Task: estimate the DFT (PBE) result for a Cs atom occupying a Ba lattice site in cubic barium fluoride (x_Cs = 12.5%).
Answer: total spin moment per cell 1 μB and maximum spin magnetic moment on a single atom 0.052 μB

Task: estimate the DFT (PBE) result for a Si atom occupying a Ga lattice site in AlGa2As3 in I-4m2 (1/10 substitution).
Answer: lattice parameter a 4.079 angstrom, cell parameter along the c axis 17.29 angstrom, average distance from the dopant site to its 4 nearest neighbors 2.436 angstrom and relative change in volume per atom 0.484 %

Task: estimate the DFT (PBE) result for a neutral Mo vacancy in a sheet of ordered W0.5Mo0.5S2 (supercell size: 36 atoms).
Answer: z_max − z_min of the atomic positions 3.161 angstrom, mean radial shift ⟨Δr⟩ of the defect's first neighbours (negative if inward) 0.067 angstrom and maximum host-atom displacement 0.080 angstrom

Q: What does PET-OMat-S (machine-learned potential) give for Fe6LiSiGe3 in R3m?
A: The heat of formation is -0.20 eV atom⁻¹.